Computed values

compound; case; functional; remark; position of the 0/-1 charge transition level relative to the valence-band maximum of 4H-SiC [eV]; (0/-1) level below EC of 4H-SiC [eV]; E(0/-1) − EV, with EV of amorphous SiO2 [eV]; conduction band minimum of amorphous SiO2 minus the (0/-1) charge transition level [eV]; position of the -1/-2 charge transition level relative to the valence-band maximum of 4H-SiC [eV]; (-1/-2) level below EC of 4H-SiC [eV]
interstitial O near SiO2 on the (0001) and (000-1) faces of 4H-SiC; 2.2 Å into the 4H-SiC from interface 2, the C face, (000-1), of 4H-SiC against SiO2, bonded to 3 Si at charge +2, bonded to 1 C + 2 Si at charge -2; HSE06; "one site in one model; a metastable level; involves a charge that breaks a bond of the interface's own; this method missed its lab check"; 2.98; 0.15; 5.36; 2.11; 2.96; 0.17